Calculated properties

crystal; space group; case; theory; result
InGaAlAs3; Imm2; -; r2SCAN; cell volume per atom 24.6 Å^3/atom
BaZrO3; Cmmm; point defect N_O (site 2 of 2), doped with 16.7% nitrogen and biaxially strained by +0.8% in the (110) plane; PBEsol; "total spin moment m_s of the cell 1 μB; maximum spin magnetic moment on a single atom 0.618 μB"